| compound | case | method | remark | result |
|---|---|---|---|---|
| hydroxylated α-cristobalite SiO2(101) (single silanols, 4.9 OH/nm²) | band of the skeletal bend at CH bonded to two C and Ru (2 modes per cell) at the reacting site before the step O-Ru(C5H5)(CO)2* + H2O → O-Ru(OH)(CO)2* + CpH (earlier: RuCpEt(CO)2 binds at O-H and loses Et as C2H6), 1.6 nm² cell | PBEsol | not checked against measurements | IR intensity per cell with the field normal to the surface 14 km/mol |
| adsorbate-free Si(001)-(2x1) | band of the bend of GeH bonded to Ge and two Si (2 modes per cell) at the reacting site after the step Ge2H6(g) → Ge2H5* + H* (at the two atoms of one dimer (bare Ge and bare Ge)), 2.4 nm² cell | PBEsol | not checked against measurements; the product may have lower forms; rough, from few k-points | in-plane IR intensity per cell (x + y) 630 km/mol |
| Mo(110), with half a layer of O in threefold hollows (2×1) | band of the antisymmetric N-H stretch of NH2 bonded to Mo and N (one mode per cell) at the reacting site after the step N2H4 → NHNH2* + H* (N2H4 dissociates at a bond to H), 1.1 nm² cell | r2SCAN+rVV10 | not checked against measurements; the product may have lower forms | IR intensity per cell with the field normal to the surface 0.3 km/mol |
| a-InGaZnO4 with 6.9 surface OH sites per nm² | band of the In-O stretch of OH bonded to Ga and In (mixed with the skeletal bend at OH bonded to Ga and In; skeletal bend at Mo bonded to Cl and four O; one mode per cell) at the reacting site before the step O-H* + O-MoO2Cl* → (O)2MoO2* + HCl (earlier: MoO2Cl2 binds at O-H and loses Cl as HCl), 1.2 nm² cell | r2SCAN+rVV10 | not checked against measurements; one small patch, and a learned potential made the glass; less sure, as it couples to atoms that were held | IR intensity per cell with the field normal to the surface 2.8 km/mol |
| pristine Ru(0001) | band of the Mo-Cl stretch of Cl bonded to Mo and Ru (one mode per cell) at the reacting site before the step MoCl3* → MoCl2* + Cl* (earlier: MoCl5 dissociates at its bond to Cl, then the fragment gives Cl to the face), 1.0 nm² cell | PBEsol | not checked against measurements; other bonds also changed, which the equation doesn't show | IR intensity per cell with the field normal to the surface 1.7 km/mol |